DFT results

LaN (P63/mmc) | r2SCAN0 | calculated bandgap energy 2.14 eV
Ti3N2 (R-3c, #167), in the Zr3N2 lattice | optB86b-vdW | calculated bandgap energy 0.00 eV
TiRhAs (F-43m, #216), under uniaxial strain of +2% in the [111] direction, other dimensions fixed | PBEsol+SOC | calculated bandgap energy 0.70 eV
SbGaTe3 (P21/m, #11) | LDA (remark: doubtful: the gap is so narrow that the bands may be crossed or inverted) | calculated bandgap energy 0.14 eV
Cs2P2SO5 (Imm2), +2% biaxial strain in the (001) plane, other dimensions held | HISS | calculated bandgap energy 6.24 eV
rhombohedral Bi2Se3, under uniaxial strain of -4.5% in the [0001] direction | HSEsol | calculated bandgap energy 0.47 eV [measured: unstrained Bi2Se3 (tetradymite, R-3m): band gap 0.27 eV (298 K)]
CaWS4 (I41/a, #88) | HSE06 | calculated bandgap energy 1.65 eV
AuAlSe2 (R-3m), on the lattice of AuAlS2 | HSE06 | calculated bandgap energy 1.53 eV
BaGe2Si2 (P-3m1) | r²SCAN | calculated bandgap energy 0.00 eV
BeCd2Te3 (P3m1, #156) | r²SCAN | calculated bandgap energy 1.54 eV
MgO | GW (G0W0@r2SCAN) | calculated bandgap energy 7.64 eV [measured: band gap 7.6 eV]
RbInBr3 (Imm2, #44) | r²SCAN | calculated bandgap energy 3.06 eV
YNbSi (P4/nmm) | GGA-PBEsol | calculated bandgap energy 0.00 eV
WIrRh2 (Cmcm, #63) | HSE06 | calculated bandgap energy 0.00 eV
Ga3AlP2As2 (R3m, #160), under biaxial strain of +3% in the (11-20) plane, other dimensions fixed | LDA | calculated bandgap energy 0.56 eV
LaScSi (I4/mmm, #139) | GGA-PBEsol | calculated bandgap energy 0.00 eV
BiSbNb2O8 (P-1, #2) | DD-RSH-CAM | calculated bandgap energy 4.30 eV
HgF (I4/mmm) | HSE06 | calculated bandgap energy 2.00 eV
BaMnSb (P4/nmm) | HSEsol (remark: not the ground state) | calculated bandgap energy 0.00 eV
TaNbCN (R3m) | HSE06 | calculated bandgap energy 0.00 eV
Ni4TeS3 (Pm, #6), under uniaxial strain of -0.75% in the [100] direction | HSE06 | calculated bandgap energy 0.00 eV
MgBe2N2 (P-3m1) | PBE0-1/3 | calculated bandgap energy 6.81 eV
Hf2SiGeO8 (I-4m2) | HSE06 | calculated bandgap energy 6.89 eV
Ti2W3S4Se6 (P3m1, #156) | TASK | calculated bandgap energy 0.00 eV
LiTeF6 (Fm-3m, #225), in the AgTeF6 lattice | r2SCAN-L | calculated bandgap energy 0.00 eV
Pb2HgSnS4 (Pmm2) | HISS | calculated bandgap energy 0.00 eV
Rb2MnSnS4 (I-42m, #121) | r2SCAN+rVV10 | calculated bandgap energy 2.13 eV
ZrTiGe2Si2 (C2/m, #12) | HSE06 | calculated bandgap energy 0.00 eV
Ti3WC2As2 (P3m1, #156) | HSE06 | calculated bandgap energy 0.00 eV
Mg2ZnCd3S2Se4 (P1, #1) | DD-r2SCANH | calculated bandgap energy 3.16 eV
Pd3CuAg2 (P-3m1, #164) | HISS | calculated bandgap energy 0.00 eV
AgCuAl (Ama2, #40) | HSE06 | calculated bandgap energy 0.00 eV